DFT results

MACE-MPA-0 (machine-learned potential) predicts that tetragonal Ni3Ru4 in I4/mmm, #139 has an elastic stiffness c44 of 153.9 GPa, a νH of 0.281, a polycrystalline P-wave velocity of 6.196 km/s, a vt (polycrystal) of 3.422 km/s and a θD^el of 485.0 K.